Simulation summary

formula  space group  theory  total solar absorptance of a smooth, flat surface [%]  ratio of the second-largest to the largest principal plasma energy
PtZnSn  Pnma  r2SCAN+rVV10  31  0.98